When Cs₂SrP₆ [P6/m] is calculated with r2SCAN+rVV10 with independent particles and HSE06's gap, the high-frequency dielectric constant ε∞ in the independent-particle approximation is 6.69, the spread of the absorption onset energy E_onset between polarisations is 0.70 eV, the theoretical maximum solar cell efficiency for a film 500 nm thick is 15.0 % and the optical absorption coefficient α at 589 nm is 1.01 per μm.